First-principles data

formula; space group; theory; result
monoclinic Ag2F4O2U; C2/m; DFT (r2SCAN); "O quadrupolar coupling magnitude 1.60 MHz; O NQR frequency ν_NQR (highest line) 0.446 MHz; electric field gradient (EFG) V_zz at fluorine nuclei 4.12 ×10²¹ V/m²; F quadrupolar asymmetry parameter η_Q 0.55"
monoclinic BaMnS3; C2/c; DFT (r2SCAN); "Mn quadrupolar coupling magnitude 10.8 MHz; Mn NQR frequency ν_NQR (highest line) 3.00 MHz"
tetragonal MgNi3Ti2; P4/mmm; DFT (r2SCAN); "Ti quadrupolar coupling magnitude 5.31 MHz; Ti NQR frequency ν_NQR (highest line) 1.14 MHz"
chalcopyrite cadmium tin arsenide; -; r²SCAN+rVV10; "As quadrupolar coupling magnitude 112 MHz; As NQR frequency ν_NQR (highest line) 60.7 MHz"
monoclinic B2Pd2Rh3; C2/m; DFT (r2SCAN); "B quadrupolar coupling magnitude 0.479 MHz; B NQR frequency ν_NQR (highest line) 0.254 MHz"
monoclinic Au2Cu2Ni; C2/m; DFT (r2SCAN); "Cu quadrupolar coupling magnitude 3.47 MHz; Cu NQR frequency ν_NQR (highest line) 1.98 MHz"
orthorhombic Cu2MgO3; Pmmn; DFT (r2SCAN); "Mg quadrupolar coupling magnitude 7.53 MHz; Mg NQR frequency ν_NQR (highest line) 2.19 MHz"
tetragonal Co2Ge2Pr; I4/mmm; DFT (r2SCAN); "Ge quadrupolar coupling magnitude 45.1 MHz; Ge NQR frequency ν_NQR (highest line) 7.51 MHz"
trigonal As2NiO6; P-31m; r²SCAN+U; "As quadrupolar coupling magnitude 16.3 MHz; As NQR frequency ν_NQR (highest line) 8.15 MHz; electric field gradient (EFG) V_zz at oxygen nuclei -13.7 ×10²¹ V/m²; O quadrupolar asymmetry parameter η_Q 0.42; O quadrupolar coupling magnitude 8.51 MHz; O NQR frequency ν_NQR (highest line) 2.47 MHz"
tetragonal CaGa2IrPd; P4/nmm; DFT (r2SCAN); "Pd quadrupolar coupling magnitude 99.7 MHz; Pd NQR frequency ν_NQR (highest line) 29.9 MHz"
triclinic C16H20Gd2O20S2; P-1; r²SCAN+rVV10; "S quadrupolar coupling magnitude 2.62 MHz; S NQR frequency ν_NQR (highest line) 1.37 MHz"
monoclinic S6ScSr2U; P2_1/c; DFT (r2SCAN); "Sc quadrupolar coupling magnitude 4.50 MHz; Sc NQR frequency ν_NQR (highest line) 0.959 MHz"
orthorhombic CdCuF6K; Imma; DFT (r2SCAN); "Cu quadrupolar coupling magnitude 36.3 MHz; Cu NQR frequency ν_NQR (highest line) 18.1 MHz; electric field gradient (EFG) V_zz at cadmium nuclei -11.2 ×10²¹ V/m²; Cd quadrupolar asymmetry parameter η_Q 0.98"
EuIn; P4/mmm; DFT (r2SCAN); "In quadrupolar coupling magnitude 1.86 MHz; In NQR frequency ν_NQR (highest line) 0.310 MHz"
tetragonal Ag2AlS4Zn; I-4; DFT (r2SCAN); "Al quadrupolar coupling magnitude 0.361 MHz; Al NQR frequency ν_NQR (highest line) 0.108 MHz; electric field gradient (EFG) V_zz at sulfur nuclei -1.90 ×10²¹ V/m²; S quadrupolar asymmetry parameter η_Q 0.73; S quadrupolar coupling magnitude 3.19 MHz; S NQR frequency ν_NQR (highest line) 1.73 MHz"
tetragonal Ge4La2Pt3Zr; P-4m2; DFT (r2SCAN); "Zr quadrupolar coupling magnitude 6.40 MHz; Zr NQR frequency ν_NQR (highest line) 1.92 MHz"
tetragonal CoFeGe2Y; I-4m2; DFT (r2SCAN); "Co quadrupolar coupling magnitude 28.3 MHz; Co NQR frequency ν_NQR (highest line) 6.05 MHz; electric field gradient (EFG) V_zz at germanium nuclei 6.69 ×10²¹ V/m²; Ge quadrupolar asymmetry parameter η_Q 0.30; Ge quadrupolar coupling magnitude 31.7 MHz; Ge NQR frequency ν_NQR (highest line) 5.24 MHz"
CaNpVO6; P21/c; r²SCAN+U; "V quadrupolar coupling magnitude 9.18 MHz; V NQR frequency ν_NQR (highest line) 1.91 MHz"
rhombohedral Mg2MoNbO6; R3; r²SCAN+U; "Mo quadrupolar coupling magnitude 0.408 MHz; Mo NQR frequency ν_NQR (highest line) 0.123 MHz"
CoZnSb; Pnma; DFT (r2SCAN); "Zn quadrupolar coupling magnitude 16.5 MHz; Zn NQR frequency ν_NQR (highest line) 4.54 MHz; electric field gradient (EFG) V_zz at antimony nuclei -7.74 ×10²¹ V/m²; Sb quadrupolar asymmetry parameter η_Q 0.67; Sb quadrupolar coupling magnitude 102 MHz; Sb NQR frequency ν_NQR (highest line) 28.4 MHz"
orthorhombic BaEr2NiO5; Immm; r²SCAN+U; "Ni quadrupolar coupling magnitude 53.2 MHz; Ni NQR frequency ν_NQR (highest line) 26.6 MHz"
SrMg2PtIn; I4mm; DFT (r2SCAN); "Mg quadrupolar coupling magnitude 4.75 MHz; Mg NQR frequency ν_NQR (highest line) 1.27 MHz; electric field gradient (EFG) V_zz at indium nuclei -10.9 ×10²¹ V/m²; In quadrupolar asymmetry parameter η_Q 0.00; In quadrupolar coupling magnitude 204 MHz; In NQR frequency ν_NQR (highest line) 34.0 MHz"
rhombohedral F6InSc; R-3; DFT (r2SCAN); "In quadrupolar coupling magnitude 12.0 MHz; In NQR frequency ν_NQR (highest line) 2.01 MHz; electric field gradient (EFG) V_zz at fluorine nuclei 9.28 ×10²¹ V/m²; F quadrupolar asymmetry parameter η_Q 0.12"
tetragonal LaNiPRhSb; P4/nmm; DFT (r2SCAN); "Sb quadrupolar coupling magnitude 71.2 MHz; Sb NQR frequency ν_NQR (highest line) 21.4 MHz; electric field gradient (EFG) V_zz at phosphorus nuclei -3.19 ×10²¹ V/m²; P quadrupolar asymmetry parameter η_Q 0.00"